Computed values

formula, case, method, remark, result
a-SiCN:H with 21 at.% H (modeled as Si₄₆N₃₂C₂₆H₂₈), "one HCl molecule, bottleneck of one supercell, Si11C5N6 ring, centered 1.77 Å from the nearest atom of the pristine host, shortest guest–host distance 1.42 Å for H···H", r2SCAN+rVV10, "not checked against measurements; the glass is a bond-switching model; for the intact gas, which may also react with the glass; counted from a lower form of the glass", E_a for diffusion (highest transition state on the easiest route through the glass vs. the most stable site) 1.48 eV
the reaction Mo(NH)(CO)* → MoN(CO)* + H* on Mo/N-terminated β-Mo2N(001), -, RPBE//rev-vdW-DF2, this method puts whole depositions too far uphill, reaction energy for separately adsorbed reactants and products -0.03 eV
the reaction MoN(CO)* → MoN* + CO* on Mo(110), -, RPBE//rev-vdW-DF2, this method puts whole depositions too far uphill, reaction energy for separately adsorbed reactants and products 0.62 eV
Mg adatom on substrate-free graphene with a 5/7-ring tilt grain boundary of misorientation 21.8°, "adsorption site, 96-atom periodic sheet", r2SCAN+rVV10, -, work function on the side with the atom 4.04 eV
YAG (Al₅Y₃O₁₂), point defect Ge_Y, r2SCAN with HSE06 band edges, this method missed its lab check on levels, "zero-phonon transition energy for hole capture by the q = -1 defect 3.20 eV; lattice relaxation energy for hole capture by the -1 charge state 1.33 eV; mean phonon energy ħω for hole capture at q = -1 46 meV; S (Huang–Rhys, lower bound) for h⁺ capture at q = -1 29.0; classical activation energy for non-radiative capture of a hole by the defect with charge -1 0.65 eV; spectral width of the emission at T = 300 K (h⁺ capture, initial q = -1) 0.69 eV"
Cu_n cluster (n = 4) adsorbed on a 1T-phase PtSe₂ monolayer, minimum-energy surface-parallel geometry, r2SCAN+rVV10, -, "minimum Cu–Cu distance within the cluster 2.28 Å; minimum distance to surface Se atoms 2.30 Å; sum of the Bader charges of the cluster atoms 0.48 e; Σm_Hirshfeld over the cluster atoms (spin only) 0.0 Bohr magnetons; cluster–support adhesion energy, E_adh (gas-phase cluster fixed in the adsorbed geometry as reference, positive for binding) 3.48 eV"
freestanding (100)-oriented nonpolar Pbcn HfO₂ thin film with a thickness of 6 cation layers, "1 O replaced with 1 NH per face per 30 Å² surface unit cell, indices based on a 4.9 × 5.7 × 5.2 Å unit cell", r2SCAN+rVV10, not checked against measurements, "cation layer 1–2 spacing (surface layer = 1, avg. of both sides) 2.199 Å; cation layer 2–3 spacing (surface layer = 1, avg. of both sides) 2.492 Å; cation layer 3–4 spacing (surface layer = 1, avg. of both sides) 2.435 Å"
bare tungsten(110), "tetrakis(dimethylamido)hafnium adsorbed on a full inhibitor layer of benzenethiol (bound by PhSH → C6H5* + S* + ½ H2; 2.0 per nm²), 1.48 nm² supercell", transition-state theory on rev-vdW-DF2//r2SCAN+rVV10, not checked against measurements; with estimated vibrations, "Arrhenius desorption activation energy of the intact molecule at 250 °C 0.75 eV; log10[k_des,mol (s⁻¹)] at 150 °C 10.2; log10[k_des,mol (s⁻¹)] at 250 °C 11.9; log10[k_des,mol (s⁻¹)] at 350 °C 13.1"